DFT results

Formula; Symmetry; Case; Method; Result
TiSiC2; R3m; +1% biaxial strain in the (0001) plane; DFT (r2SCAN); volume 11.9 Å³ per atom
Ga2SbB3N6; P3m1; -; PET-OMat-S (machine-learned potential); "elastic constant C11 317.6 GPa; elastic constant C12 170.5 GPa; elastic constant C13 51.03 GPa; elastic constant C33 404.5 GPa; elastic constant C44 -176.1 GPa"
Zn2SnSiO6; R3; +2% biaxial strain in the (11-20) plane; DFT-LDA; "hole mass (harmonic mean over directions) 2.186 m_e; energy relative to the unstrained cell 8.478 meV/atom; mean in-plane stress, positive in tension 6.813 GPa"
SnGe2; P3m1; -; GFN1-xTB (tight binding); elastic constant C44 22.74 GPa
La2RuAlO6; C2/m; -; DFT (PBE); "density 6.973 g/cm³; mean distance to the nearest neighbour 2.030 Å; lattice constant a 9.571 Å; lattice constant b 5.464 Å; lattice constant c 5.603 Å; β of the conventional cell 125.3 °"
AlBAs2; R3m; +3% uniaxial strain along [0001], other dimensions held; PET-OMAD-S (machine-learned potential); lowest optical phonon at the zone centre (negative if imaginary) 88.54 cm⁻¹
Rh6AgNi; P-6m2; -; LDA (VWN); "density of states within about 0.2 eV of the Fermi level 1.853 states/eV per atom; spin polarisation near the Fermi level -16.17 %; largest spin moment on one atom 0.793 μB"
ZrTiSn2S8; -; isolated sheet, +1% biaxial strain in its plane; DFT (PBE); electron affinity 6.31 eV